crystal, functional, remark, electron injection barrier [eV], hole injection barrier [eV]
film of Ru on GaSb (001), r2SCAN with HSE06 band edges, this method failed a lab check: a barrier's change between two contacts on one III–V crystal; this method failed a lab check: a barrier's change between two nitrides or other such compounds on Si or Ge, 0.413, 0.124
monolayer GaS on Zn(10-10), r2SCAN+rVV10 with HSE06 band edges, "this method failed a lab check: a barrier's change between two contacts, against spectra", 0.700, 2.57